DFT results

a-InZnO (In:Zn = 5:1), O atom (bonded to 3 In and 1 Zn; 3.49 Å from the defect) at interstitial H (charge -1; as H on metal; nearest metals In at 1.8 Å, In at 1.9 Å, In at 3.0 Å, In at 3.5 Å and Zn at 3.6 Å) | r2SCAN (remark: such values missed their lab check; a learned potential made the glass; usually not the lowest form at this charge) | ¹⁷O quadrupole coupling constant (C_Q) 2.52 MHz | η_Q 0.85
a-InGaO (In:Ga = 1:2), O atom (of a hydroxyl; neighbours Ga at 1.91 Å (which has 4 O), Ga at 2.27 Å (6 O), In at 2.59 Å (6 O); H at 0.994 Å; 0.99 Å from the defect) at an O vacancy holding two H (charge +2; as one H on metal and a hydroxyl; the missing O was bonded to 2 In and 1 Ga; nearest metals Ga at 1.9 Å, In at 2.3 Å, In at 2.4 Å, In at 3.4 Å and Ga at 3.5 Å) | r2SCAN (remark: such values missed their lab check; a learned potential made the glass; includes a lasting rearrangement of the glass) | ¹⁷O quadrupole coupling constant (C_Q) 5.40 MHz | η_Q 0.51
a-GaZnO (Ga:Zn = 2:1), O atom (bonded to 2 Ga and 1 Zn; 3.10 Å from the defect) (the higher in coupling of 2 such) at interstitial H (charge +1; as a hydroxyl; nearest metals Zn at 2.4 Å, Ga at 2.4 Å, Ga at 2.6 Å, Zn at 2.6 Å and Ga at 2.8 Å) | LAK on r2SCAN geometries (remark: such values missed their lab check; a learned potential made the glass; includes a lasting rearrangement of the glass) | ¹⁷O quadrupole coupling constant (C_Q) 4.99 MHz
amorphous In-Ga-Zn-O (In:Ga:Zn = 1:4:1), O atom (bonded to 1 In, 1 Ga and 1 Zn at 1.83 to 2.05 Å), pristine, quenched model 5 | r2SCAN with semicore states (remark: such values missed their lab check; a learned potential made the glass) | ¹⁷O quadrupole coupling constant (C_Q) 3.91 MHz
amorphous In-Ga-Zn-O (In:Ga:Zn = 1:3:6), O atom (bonded to 2 Ga and 1 Zn; 3.69 Å from the defect) at an O vacancy holding one H (charge +1; as H on metal; the missing O was bonded to 1 Ga and 3 Zn; nearest metals Ga at 1.7 Å, Zn at 2.0 Å, Zn at 2.1 Å, Zn at 2.6 Å and Zn at 3.4 Å) | r2SCAN (remark: such values missed their lab check; a learned potential made the glass) | ¹⁷O quadrupole coupling constant (C_Q) 6.10 MHz | η_Q 0.24
amorphous In-Ga-Zn-O (In:Ga:Zn = 3:1:2), O atom (bonded to 1 In, 1 Ga and 2 Zn; 2.67 Å from the defect) at an O vacancy (charge +2; the missing O was bonded to 2 In, 1 Ga and 1 Zn; nearest metals In at 1.9 Å, Ga at 2.0 Å, In at 2.6 Å, In at 2.9 Å and Zn at 3.2 Å) | HSE06 on r2SCAN geometries (remark: such values missed their lab check; a learned potential made the glass; includes a lasting rearrangement of the glass) | ¹⁷O quadrupole coupling constant (C_Q) -2.72 MHz
amorphous Ga2O3, O atom (bonded to 4 Ga; 3.99 Å from the defect) at interstitial H (charge +1; as a hydroxyl; nearest metals Ga at 2.3 Å, Ga at 2.4 Å, Ga at 2.7 Å, Ga at 2.7 Å and Ga at 3.0 Å) | HSE06 on r2SCAN geometries (remark: such values missed their lab check; a learned potential made the glass) | ¹⁷O quadrupole coupling constant (C_Q) 3.91 MHz
a-GaZnO (Ga:Zn = 1:2), O atom (bonded to 1 Ga and 3 Zn; 3.44 Å from the defect) at an O vacancy holding one H (charge +1; as H on metal; the missing O was bonded to 4 Zn; nearest metals Zn at 1.7 Å, Zn at 2.0 Å, Zn at 2.2 Å, Zn at 2.7 Å and Zn at 3.2 Å) | r2SCAN (remark: such values missed their lab check; a learned potential made the glass) | ¹⁷O quadrupole coupling constant (C_Q) 2.42 MHz | η_Q 0.79
a-InZnO (In:Zn = 1:2), O atom (bonded to 2 In and 2 Zn; 3.13 Å from the defect) at an O vacancy holding one H (charge +1; as H on metal; the missing O was bonded to 4 Zn; nearest metals Zn at 1.9 Å, Zn at 1.9 Å, Zn at 2.4 Å, Zn at 3.1 Å and Zn at 3.2 Å) | r2SCAN (remark: such values missed their lab check; a learned potential made the glass) | ¹⁷O quadrupole coupling constant (C_Q) -3.11 MHz | η_Q 0.70
a-GaZnO (Ga:Zn = 5:1), O atom (bonded to 3 Ga; 3.22 Å from the defect) at an O vacancy (charge +2; the missing O was bonded to 3 Ga; nearest metals Ga at 1.9 Å, Ga at 2.2 Å, Ga at 2.3 Å, Ga at 3.0 Å and Ga at 3.5 Å) | LAK on r2SCAN geometries (remark: such values missed their lab check; a learned potential made the glass) | ¹⁷O quadrupole coupling constant (C_Q) 6.17 MHz
amorphous Ga-Zn oxide (Ga:Zn = 1:5), O atom (bonded to 4 Zn; 3.55 Å from the defect) at an O vacancy (charge +2; the missing O was bonded to 1 Ga and 3 Zn; nearest metals Zn at 2.0 Å, Zn at 2.4 Å, Zn at 2.6 Å, Ga at 2.6 Å and Zn at 3.0 Å) | LAK on r2SCAN geometries (remark: such values missed their lab check; a learned potential made the glass) | ¹⁷O quadrupole coupling constant (C_Q) -2.40 MHz
amorphous In-Ga oxide (In:Ga = 3:1), O atom (bonded to 2 In and 1 Ga; 2.88 Å from the defect) at an O vacancy with one H 2.3 Å away (charge -1; as H on metal; the missing O was bonded to 3 In; the metals nearest to the vacant site are In at 1.3 Å, In at 2.0 Å, In at 2.5 Å, In at 3.7 Å and In at 3.8 Å) | LAK on r2SCAN geometries (remark: such values missed their lab check; a learned potential made the glass; the structure isn't a minimum in HSE06; it may ionize in a larger cell; metals trap two of the electrons, and in HSE06 such forms are almost never as stable as charge +1) | ¹⁷O quadrupole coupling constant (C_Q) 4.80 MHz
amorphous In-Ga oxide (In:Ga = 2:1), O atom (bonded to 2 In and 2 Ga; 2.89 Å from the defect) at an O vacancy holding two H (charge +2; as one H on metal and a hydroxyl; the missing O was bonded to 1 In and 2 Ga; nearest metals Ga at 1.8 Å, Ga at 2.0 Å, In at 2.6 Å, In at 3.3 Å and In at 3.3 Å) | LAK on r2SCAN geometries (remark: such values missed their lab check; a learned potential made the glass; includes a lasting rearrangement of the glass) | ¹⁷O quadrupole coupling constant (C_Q) -2.64 MHz
amorphous In-Ga-Zn-O (In:Ga:Zn = 2:3:1), O atom (bonded to 3 In and 1 Ga; 3.14 Å from the defect) at interstitial H (charge -1; as a hydroxyl; nearest metals Ga at 2.4 Å, Zn at 2.6 Å, In at 2.8 Å, Ga at 3.0 Å and Ga at 3.1 Å) | LAK on r2SCAN geometries (remark: such values missed their lab check; a learned potential made the glass; metals trap two of the electrons, and in HSE06 such forms are almost never as stable as charge +1; includes a lasting rearrangement of the glass) | ¹⁷O quadrupole coupling constant (C_Q) 1.42 MHz
a-InZnO (In:Zn = 1:3), O atom (bonded to 2 In and 2 Zn; 2.65 Å from the defect) at an O vacancy with one H 2.1 Å away (charge -1; as H on metal; the missing O was bonded to 2 In and 2 Zn; the metals nearest to the vacant site are Zn at 1.7 Å, In at 2.0 Å, Zn at 2.3 Å, In at 2.6 Å and Zn at 2.6 Å) | r2SCAN (remark: such values missed their lab check; a learned potential made the glass; it may ionize in a larger cell; metals trap two of the electrons, and in HSE06 such forms are almost never as stable as charge +1) | ¹⁷O quadrupole coupling constant (C_Q) -2.81 MHz | η_Q 0.83
amorphous In-Ga-Zn-O (In:Ga:Zn = 1:1:4), O atom (bonded to 1 In, 1 Ga and 1 Zn; 2.92 Å from the defect) at interstitial H (charge +1; as a hydroxyl; nearest metals Zn at 2.3 Å, Ga at 2.6 Å, Ga at 2.7 Å, In at 2.9 Å and Zn at 2.9 Å) | r2SCAN (remark: such values missed their lab check; a learned potential made the glass) | ¹⁷O quadrupole coupling constant (C_Q) 4.53 MHz | η_Q 0.73
a-InZnO (In:Zn = 2:1), O atom (bonded to 3 In and 1 Zn; 3.10 Å from the defect) at an O vacancy with one H 2.5 Å away (charge -1; as H on metal; the missing O was bonded to 4 In; the metals nearest to the vacant site are In at 1.6 Å, In at 1.9 Å, In at 2.4 Å, In at 2.6 Å and Zn at 3.6 Å) | LAK on r2SCAN geometries (remark: such values missed their lab check; a learned potential made the glass; it may ionize in a larger cell; metals trap two of the electrons, and in HSE06 such forms are almost never as stable as charge +1) | ¹⁷O quadrupole coupling constant (C_Q) 4.19 MHz
amorphous InGaZnO₄, O atom (bonded to 2 Ga and 1 Zn; 3.25 Å from the defect) at an O vacancy with one H 2.2 Å away (charge -1; as H on metal; the missing O was bonded to 1 Ga and 2 Zn; the metals nearest to the vacant site are Zn at 1.6 Å, Ga at 1.7 Å, Zn at 1.7 Å, Zn at 2.7 Å and Zn at 3.3 Å) | LAK on r2SCAN geometries (remark: such values missed their lab check; a learned potential made the glass; it may ionize in a larger cell; metals trap two of the electrons, and in HSE06 such forms are almost never as stable as charge +1) | ¹⁷O quadrupole coupling constant (C_Q) 4.50 MHz
amorphous In-Ga-Zn-O (In:Ga:Zn = 1:2:1), O atom (bonded to 1 Ga and 3 Zn at 1.91 to 2.08 Å), pristine, quenched model 5 | LAK on r2SCAN geometries (remark: such values missed their lab check; a learned potential made the glass) | ¹⁷O quadrupole coupling constant (C_Q) 1.27 MHz
amorphous In-Ga-Zn-O (In:Ga:Zn = 2:1:2), O atom (bonded to 1 In and 2 Ga; to 2 In and 2 Ga without the defect; 3.63 Å from the defect) at interstitial H (charge -1; as a hydroxyl; nearest metals Zn at 2.5 Å, In at 2.7 Å, In at 2.8 Å, In at 3.0 Å and Zn at 3.1 Å) | LAK on r2SCAN geometries (remark: such values missed their lab check; a learned potential made the glass; metals trap two of the electrons, and in HSE06 such forms are almost never as stable as charge +1; includes a lasting rearrangement of the glass) | ¹⁷O quadrupole coupling constant (C_Q) 4.35 MHz
amorphous In-Ga-Zn oxide (In:Ga:Zn = 5:1:6), O atom (bonded to 1 In and 3 Zn; 2.69 Å from the defect) at interstitial H (charge -1; as H on metal; nearest metals In at 1.9 Å, In at 2.1 Å, Zn at 2.7 Å, Zn at 2.9 Å and In at 3.1 Å) | HSE06 on r2SCAN geometries (remark: such values missed their lab check; a learned potential made the glass; usually not the lowest form at this charge) | ¹⁷O quadrupole coupling constant (C_Q) 1.77 MHz
amorphous In-Ga-Zn-O (In:Ga:Zn = 4:1:1), O atom (bonded to 3 In and 1 Ga at 1.96 to 2.27 Å), pristine, quenched model 5 | LAK on r2SCAN geometries (remark: such values missed their lab check; a learned potential made the glass) | ¹⁷O quadrupole coupling constant (C_Q) -2.06 MHz
amorphous In-Ga-Zn-O (In:Ga:Zn = 10:1:1), O atom (bonded to 3 In; 3.88 Å from the defect) at interstitial H (charge -1; as a hydroxyl; nearest metals In at 2.6 Å, In at 2.6 Å, In at 2.7 Å, In at 2.8 Å and In at 3.1 Å) | HSE06 on r2SCAN geometries (remark: such values missed their lab check; a learned potential made the glass; it may ionize in a larger cell; metals trap two of the electrons, and in HSE06 such forms are almost never as stable as charge +1) | ¹⁷O quadrupole coupling constant (C_Q) 5.04 MHz
a-InGaO (In:Ga = 1:1), O atom (bonded to 1 In and 2 Ga; 2.93 Å from the defect) at interstitial H (charge -1; as a hydroxyl; nearest metals Ga at 2.4 Å, Ga at 2.6 Å, Ga at 2.6 Å, In at 2.7 Å and In at 3.4 Å) | r2SCAN (remark: such values missed their lab check; a learned potential made the glass; metals trap two of the electrons, and in HSE06 such forms are almost never as stable as charge +1) | ¹⁷O quadrupole coupling constant (C_Q) 4.31 MHz | η_Q 0.40
amorphous Ga-Zn oxide (Ga:Zn = 1:1), O atom (bonded to 2 Ga and 2 Zn; 2.77 Å from the defect) at an O vacancy holding one H (charge +1; as H on metal; the missing O was bonded to 1 Ga and 3 Zn; nearest metals Zn at 2.0 Å, Zn at 2.0 Å, Ga at 2.1 Å, Zn at 2.1 Å and Ga at 3.2 Å) | HSE06 on r2SCAN geometries (remark: such values missed their lab check; a learned potential made the glass) | ¹⁷O quadrupole coupling constant (C_Q) 2.10 MHz
amorphous In-Ga-Zn-O (In:Ga:Zn = 2:1:1), O atom (bonded to 1 In, 1 Ga and 2 Zn; 2.74 Å from the defect) at an O vacancy with one H 2.2 Å away (charge -1; as H on metal; the missing O was bonded to 1 In and 2 Ga; the metals nearest to the vacant site are Ga at 1.0 Å, Ga at 1.8 Å, In at 2.7 Å, In at 3.0 Å and Zn at 3.4 Å) | HSE06 on r2SCAN geometries (remark: such values missed their lab check; a learned potential made the glass; metals trap two of the electrons, and in HSE06 such forms are almost never as stable as charge +1) | ¹⁷O quadrupole coupling constant (C_Q) 3.31 MHz
a-InZnO (In:Zn = 1:5), O atom (bonded to 3 In and 1 Zn; 3.13 Å from the defect) at an O vacancy holding one H (charge -1; as H on metal; the missing O was bonded to 2 In and 2 Zn; nearest metals Zn at 1.8 Å, In at 2.3 Å, In at 2.4 Å, Zn at 2.7 Å and Zn at 3.6 Å) | LAK on r2SCAN geometries (remark: such values missed their lab check; a learned potential made the glass; it may ionize in a larger cell; metals trap two of the electrons, and in HSE06 such forms are almost never as stable as charge +1; the sign means little, as η is near 1) | ¹⁷O quadrupole coupling constant (C_Q) -2.22 MHz
amorphous In-Ga-Zn-O (In:Ga:Zn = 2:1:3), O atom (bonded to 2 In and 1 Ga at 1.83 to 2.13 Å), pristine, quenched model 3 | r2SCAN with semicore states (remark: such values missed their lab check; a learned potential made the glass) | ¹⁷O quadrupole coupling constant (C_Q) 5.53 MHz
amorphous In₂O₃, O atom (bonded to 4 In at 2.14 to 2.32 Å), pristine, quenched model 7 | LAK on r2SCAN geometries (remark: such values missed their lab check; a learned potential made the glass) | ¹⁷O quadrupole coupling constant (C_Q) 2.25 MHz
a-InGaO (In:Ga = 1:5), O atom (bonded to 1 In and 2 Ga at 1.83 to 2.12 Å), pristine, quenched model 6 | LAK on r2SCAN geometries (remark: such values missed their lab check; a learned potential made the glass) | ¹⁷O quadrupole coupling constant (C_Q) 4.08 MHz
a-InZnO (In:Zn = 1:1), O atom (bonded to 3 In and 1 Zn; 2.63 Å from the defect) at an O vacancy holding two H (charge 0; as two H on metals; the missing O was bonded to 2 In and 2 Zn; nearest metals Zn at 2.0 Å, In at 2.1 Å, Zn at 2.5 Å, In at 2.7 Å and In at 3.4 Å) | LAK on r2SCAN geometries (remark: such values missed their lab check; a learned potential made the glass; the structure isn't a minimum in HSE06) | ¹⁷O quadrupole coupling constant (C_Q) -1.42 MHz